compound  symmetry  system  functional  remark  result
pristine NiAl(110)  -  O atom (in C5CrO5; bonded to C; one of 4 alike) of reacted Cr(CO)6 (split into C5CrO5 (on Al and Ni) and CO (on Ni)), areal coverage of 1.08 per square nanometer  PBEsol ΔSCF on r²SCAN+rVV10 geometries  not checked against measurements; other products may be lower  core-level O 1s binding-energy shift (relative to O bonded to C in gaseous Cr(CO)6, after adding the adsorbate-free surface's work function) -3.13 eV
tetragonal LaMgSi2  I41/amd  geometry optimized at the r²SCAN level  PBEsol + Boltzmann transport with a constant mean free path  the same calculation in r2SCAN missed its lab check; so anisotropic that a polycrystal's value can lie far from the mean  ordinary weak-field Hall coefficient at 295 K (negative if electron-like) (field along a) -2.20 ×10⁻¹⁰ m³/C; ordinary weak-field Hall coefficient at 295 K (negative if electron-like) (field along c) -4.66 ×10⁻¹⁰ m³/C; ordinary weak-field Hall coefficient at 295 K (negative if electron-like) (averaged over directions) -3.02 ×10⁻¹⁰ m³/C